DFT results

HgZn2SSe2 in No. 44 by HISS -> electron effective mass 0.13 m_e
rock-salt lead monoselenide, Ta_Pb, substitution level 1/16 by DFT (PBEsol) (remark: doubtful: the moment doesn't fit the electron count, so bands are partly filled on this k-mesh) -> calculated largest spacing between adjacent energy levels near the Fermi level 0.596 eV, calculated energy gap between occupied and unoccupied states 0.000 eV; vs expt.: undoped PbSe (halite, Fm-3m): band gap = 0.27 eV
CoSi4 in I4/mmm, Zn substituting for Co, 1 in 5 by HSE06 hybrid DFT -> substitutional energy 4.08 eV
Ti4CoBi2(101) in No. 140, d_slab = 8.7 Å by DFT (PBEsol) -> DOS within ~0.2 eV of E_F 1.207 states/eV per atom